Calculated properties

We ran r2SCANh on YSc$_{2}$GaN$_{4}$ in Cmmm (-0.8% biaxial strain in the (001) plane) and found that its calculated band gap is 1.48 eV.